HfZrO4 (Pc), N on O's site next to a vacancy of O, polar orthorhombic phase, Hf and Zr in alternate (001) planes, charge 0, spin 1/2, on the O site with 1 Hf and 2 Zr at a mean 2.11 Å and the O site with 2 Hf and 2 Zr at a mean 2.19 Å, about C1 symmetry, nucleus: N with 2 Zr at 2.07 to 2.23 Å and 2 Hf at 2.13 to 2.15 Å, part of the defect, 4.47 Å from the atom with the most spin by r2SCAN on HSE06 geometries (remark: the sign means little, as η is near 1) -> ¹⁴N quadrupole coupling constant e²qQ/h -0.68 MHz
β-silicon nitride, V_{N}–Mg_{Si} pair, N site, CN = 3 (Si), d_avg = 1.73 Å, M = 0 μB (q = -1), 1 μB (q = -2) by DD-r2SCAN (remark: such values missed their lab check) -> free-to-bound emission linewidth at 0 K (electron capture in charge state -1) 0.57 eV, emission linewidth at 0 K for hole capture by the -2 charge state 0.55 eV
ClF₃ adsorbate on a free graphene layer, molecular adsorption, coverage 0.77 nm⁻² by r2SCAN+rVV10 (remark: not checked against measurements) -> E_ad (negative values indicate attraction to the surface) -0.39 eV
NH adlayer on Si-terminated TaSi₂(101̄2), lateral cell area: 1.53 nm² by r2SCAN+rVV10//rev-vdW-DF2 (remark: not checked against measurements; the surface itself rearranges; at best metastable in rev-vdW-DF2) -> mean formation energy per adsorbate at 16.4 per nm², against NH₃(g) and H₂(g) -0.49 eV
CH₃CH₂C(C)(O)CHCC* → CH₃CH₂C(C)O* + CHCC* on Ru(101̄5) by optB88-vdW//rev-vdW-DF2 (remark: not checked against measurements) -> reaction energy with each species adsorbed separately -0.46 eV
wurtzite Al₀.₇₅Sc₀.₂₅N with 16.7% Y on the cation sublattice, (0001) film, -2% biaxial strain, one Al₂₈Sc₁₂Y₈N₄₈ SQS by PBEsol (remark: the same calculation in HSE06 missed its lab check) -> computed E_gap (counting any defect levels) 2.98 eV
gas-phase reaction ZnCl2(CO) → ZnCl2 + CO by CCSD(T)//PBE0-D3(BJ) (remark: not checked against measurements) -> bond dissociation enthalpy (BDE) at 298 K 17.5 kJ mol⁻¹
low-density amorphous structure of InGaZnO₄ at 5.53 grams per cubic centimetre, Zn atom (bonded to 5 O at 1.92 to 2.30 Å), quenched structure 5, no defects by LAK on r2SCAN geometries (remark: such values missed their lab check; a learned potential made the glass) -> ⁶⁷Zn quadrupolar coupling constant C_Q 16.8 MHz
clean (1̄11) facet of m-HfO₂, band of the antisymmetric C-H stretch of CH3 bonded to N (the higher in wavenumber of 2 such; one mode per cell) at the reacting site after the step SiMe3(NMe2) → SiMe3* + NMe2*, A_cell = 1.3 nm² by rev-vdW-DF2 (remark: the product may have lower forms) -> average length of the bonds undergoing the stretching vibration 1.103 Å
bare Cu(111), surface Cu atom (bonded to 9 Cu, and to Cl and Al of the adsorbate; 0.1 Å above the adsorbate-free surface's top heavy atom; one of 2 alike) beside intact adsorbed AlCl3, coverage 1.14 per nm² by PBEsol ΔSCF on r2SCAN+rVV10 geometries (remark: its lab check passed, but had no case like this) -> Cu 2p3/2 core-level binding energy relative to E_F (calibrated against one experimental peak) 932.72 eV, Cu 2p3/2 BE shift from the substrate signal -0.09 eV
O vacancy in the near-interface region of SiO₂ on polar-face GaN, 4.4 Å from the Ga-face GaN (0001) interface (interface 1) into the amorphous SiO₂, bonded to 2 Si, E_F at the GaN VBM, O₂-molecule reservoir by HISS (remark: one site in one model; a nearby site is lower; a lower state of another sort isn't counted; not checked against measurements) -> defect formation energy in charge state +1 4.27 eV
amorphous gallium zinc oxide with an atomic Ga:Zn ratio of 2:1, O atom (of a hydroxyl; neighbours Ga at 2.10 Å (which has 5 O), Ga at 2.10 Å (3 O), Ga at 2.13 Å (5 O); H at 1.010 Å; 1.01 Å from the defect) at interstitial H (charge -1; as a hydroxyl; nearest metals Ga at 2.4 Å, Ga at 2.4 Å, Ga at 2.5 Å, Ga at 2.5 Å and Ga at 2.6 Å) by r2SCAN ΔSCF (remark: a learned potential made the glass; metals trap two of the electrons, and in HSE06 such forms are almost never as stable as charge +1; without the cell's charged background, about 0.2 eV higher per unit of positive charge) -> O 1s binding energy relative to the average for oxygen in the defect-free film 1.40 eV
InAs (indium arsenide), point defect Au_{In}, using elemental reference phases for the atomic chemical potentials by r2SCAN+rVV10 with HSE06 band edges (remark: not checked against measurements) -> defect formation energy at mid-gap 2.40 eV, stable charge state q at midgap E_F 0.00 e
the gas-phase reaction Al(N(CH3)2)2Br → AlH(N(CH3)2)Br + CH3NCH2 by transition-state theory on PBE0-D3(BJ) with Lindemann falloff (remark: the same calculation in ωB97M-V missed its lab check on main-group rates; the saddle lies below the separated products) -> common logarithm of the gas-phase rate coefficient in s⁻¹ at 300 °C, N₂ pressure 100 Pa -1.9
gaseous Te(vinyl)Cl, name: chloro(vinyl)tellurium by binary-encounter-Bethe (BEB) theory on Hartree-Fock orbitals with an ωB97M-V threshold (remark: not checked against measurements) -> k_ion (Maxwellian electrons, k_BT = 2 eV) 6.8e-16 m³/s, k_ion (Maxwellian electrons, k_BT = 3 eV) 4.3e-15 m³/s, k_ion (Maxwellian electrons, k_BT = 5 eV) 2.3e-14 m³/s, k_ion (Maxwellian electrons, k_BT = 10 eV) 1e-13 m³/s
clean cobalt (0001) surface, tetrakis(dimethylamido)hafnium adsorbed on a full inhibitor layer of ethanol (bound by EtOH → C2H5O* + ½ H2; 5.4 per nm²), less one molecule per cell,, 1.47 nm² supercell, gas pressure 10 Pa by transition-state theory on optB88-vdW//r2SCAN+rVV10 (remark: not checked against measurements; the reference layer relaxed to a lower form; with estimated vibrations) -> common logarithm of the fraction of sites occupied by the intact molecule at equilibrium at 250 °C, disregarding reactions -8.1
orthorhombic YNiC₂ (yttrium nickel carbide) (#38), r2SCAN-optimized geometry with lattice parameters a < b < c by HSE06 (remark: the lattice has imaginary phonons at 295 K in one or more functionals) -> ballistic conductance per unit area across the (111) plane 0.417 ×10¹⁵ S/m²
amorphous indium gallium oxide with an atomic In:Ga ratio of 1:1, O atom (bonded to 2 In and 1 Ga; 3.46 Å from the defect) at interstitial H (charge -1; as a hydroxyl; nearest metals Ga at 2.4 Å, In at 2.6 Å, Ga at 2.9 Å, Ga at 3.0 Å and Ga at 3.1 Å) by LAK on r2SCAN geometries (remark: such values missed their lab check; a learned potential made the glass; metals trap two of the electrons, and in HSE06 such forms are almost never as stable as charge +1; includes a lasting rearrangement of the glass) -> C_Q (e²qQ/h) of ¹⁷O 2.46 MHz
amorphous In-Ga-Zn oxide (In:Ga:Zn = 1:1:4), O atom (neighbours Ga at 1.82 Å (which has 4 O), Zn at 1.96 Å (3 O), In at 2.15 Å (5 O); 2.82 Å from the defect) at interstitial H (charge 0; as H on metal; nearest metals Zn at 1.7 Å, Zn at 1.7 Å, Zn at 3.3 Å, Ga at 3.4 Å and In at 3.5 Å) by r2SCAN (remark: a learned potential made the glass; the structure isn't a minimum in HSE06; this form is never the stable one in HSE06) -> isotropic ¹⁷O hyperfine constant a_iso -7.7 MHz, principal value of A(¹⁷O) with the smallest magnitude 2.5 MHz, ¹⁷O hyperfine coupling A_yy (intermediate-magnitude principal value) 2.7 MHz, ¹⁷O hyperfine tensor eigenvalue of greatest magnitude -28.1 MHz
hydroxylated m-ZrO₂(1̄11) slab carrying 4.5 bridging OH per nm², reaction O-H* + Hf(OtBu)4 → O-Hf(OtBu)3* + tBuOH (Hf(OtBu)4 = tetrakis(tert-butoxo)hafnium), slab cell with a surface area of 1.33 nm² by optB88-vdW//r2SCAN+rVV10 (remark: r2SCAN+rVV10 missed its lab check on barriers) -> ΔE‡ relative to the separated reactants -2.23 eV
Si(110) surface with each topmost Si atom bonded to one H atom, etch step (*Si)(*SiH)SiF2 + HF(g) + H2O(g) → (*Si)SiF3 + *SiH2 + H2O(g) (HF breaking the Si-Si chain bond, with H2O as the proton's relay; once the site has reacted with 1 HF), 1.25 nm² slab model by rev-vdW-DF2//r2SCAN+rVV10 (remark: r2SCAN+rVV10 missed its lab check on barriers; a lower path may exist) -> E_a (from the adsorbed state) 1.27 eV, saddle-point energy relative to the separated-reactant asymptote 0.49 eV, backward activation energy E_a,b (adsorbed products as reference) 1.29 eV
gas-phase dissociative electron attachment e⁻ + BMe(NH2)2 → B(NH2)2 + CH3⁻ by B2GP-PLYP-D3(BJ)//ωB97X-D3(BJ) (remark: not checked against measurements) -> 0 K thermochemical threshold energy 4.43 eV
the gas-phase dissociation Ru(allyl)2 → Ru(allyl) + allyl by ωB97M-V//ωB97X-D3(BJ) (remark: not checked against measurements; a ground state's spin is unsure) -> BDE at 0 K 3.06 eV
the gas-phase dissociative ionization e⁻ + SiF3(NEt2) → SiF3 + NEt2⁺ (rearranged) + 2 e⁻ by ωB97M-V//ωB97X-D3(BJ) (remark: not checked against measurements) -> 0 K thermochemical threshold energy 9.65 eV